DFT results

bare AlN (10-10) surface, reaction AsH3(g) → AsH2* + H* (dissociative adsorption; AsH2 goes to the Al atom and H to the N atom) at two top atoms that face each other across a trough (bare Al and bare N), A_cell = 1.23 nm² by RPBE//r2SCAN+rVV10 (remark: not checked against measurements) -> reactant E_ad (negative for exothermic adsorption) -0.40 eV, reaction energy relative to the separated reactants -1.38 eV
HO2⁻-mediated cleavage of the Si-N bond of the silicon nitride cluster model Si(NH2)F2-N(SiH3)2 in water, the O-O bond of HO2⁻ staying intact, plus 3 explicit H2O, etchant conc. 1 M, proceeding associatively by ωB97M-V/SMD//B3LYP-D4 (remark: this method missed its lab check; no saddle was found, so a constrained structure stands in for it) -> electronic energy of TS1 (Si–O bond formation) relative to the isolated reactants -26.7 kJ mol⁻¹